Calculated properties

HSE06 hybrid DFT predicts that BiCa₂SbO₇ [Imma] has a theoretical electronic band gap of 2.39 eV.

HSE06 hybrid DFT gives a (110)-oriented In₂CuPd₃ surface [P4/mmm] (6.9 Å thin film) a theoretical electronic band gap of 0.00 eV.

B1WC gives ZrBi₃Ag₂NaS₈ [C2/m] a theoretical electronic band gap of 1.59 eV.

HSE06 hybrid DFT predicts that the (11-20) surface of Ba2AuO2Br [R-3m] (6.4 Å film) has a theoretical electronic band gap of 2.94 eV.